Simulation summary

Task: estimate the r2SCAN-D4//ωB97X-D3(BJ) result for gaseous Cr(CO)2 (name: dicarbonylchromium) (remark: a ground state's spin is unsure; this method's vertical and adiabatic electronic energies are in an impossible order, so at least one is poor).
Answer: AEA 0.78 eV

Task: estimate the HSE result for a Si dangling bond (backed by three O) with added F near the interface of nitrided SiO2 on Si(110) (6.1 Å into the amorphous SiO2 from interface 1) (remark: one site in one model; the site was built around H, so may be tight; a lower structure may be missing; not checked against measurements).
Answer: passivation reaction energy referenced to molecular F2 (E_F at Si mid-gap, negative = exothermic) -6.14 eV and reaction energy for passivation by HF with release of 1/2 H2 (E_F at Si mid-gap, negative = exothermic) -3.23 eV

Task: estimate the transition-state theory on r2SCAN+rVV10 with PBEsol's prefactor result for a single Pd adatom at a close-packed step of Pd(100) (remark: this method missed its lab check on barriers; the slab's magnetism may be an artefact).
Answer: jump rate per path parallel to the step at its foot, 25 °C 16000 s⁻¹, jump rate per path parallel to the step at its foot, 100 °C 740000 s⁻¹, jump rate per path parallel to the step at its foot, 250 °C 6.1e+07 s⁻¹ and jump rate per path parallel to the step at its foot, 400 °C 7e+08 s⁻¹

Q: What does PBEsol at r2SCAN's lattice give for the Li_Zn–Al_Zn pair in zinc(II) oxide (charge 0, Cs symmetry, local vibrational mode: the highest of 10, mainly a stretch of O-Al) (remark: its lab check passed, but had no case like this)?
A: The vibrational frequency in the harmonic approximation is 713 1/cm.